DFT results

MgYAu2Hg2 (P-3m1) by DFT (r2SCAN) => average DOS within approximately ±0.2 eV of the Fermi level 0.425 states/eV per atom
tetragonal Hf3TaCN3 (P4/mmm, no. 123) by hybrid DFT (HSE06) => volume 11.4 Å³ per atom
orthorhombic Ti5Au (Cmmm, no. 65) by hybrid DFT (HSE06) (remark: without LO-TO splitting) => maximum zone-center phonon frequency (no LO-TO splitting) 298 cm⁻¹
tetragonal V3Cu2 (I4/mmm, no. 139) by r²SCAN+SOC => average DOS within approximately ±0.2 eV of the Fermi level 0.701 states/eV per atom
MgInAlSe4 (I-4) by PET-OMat-S (machine-learned potential) => volume 28.2 Å³ per atom
monoclinic AcAlTe2 (P21/m, no. 11) by DFT (r2SCAN) => heat of formation -1.17 eV per atom
trigonal CdTiSeO6 (P312, no. 149), constrained to the CdTiTeO6 lattice by DFT-PBEsol => theoretical energy gap 1.04 eV
monoclinic Sc2Hf2O7 (C2/m, no. 12) by BLYP (remark: doubtful: it includes the strain energy of another functional's geometry) => heat of formation -3.64 eV per atom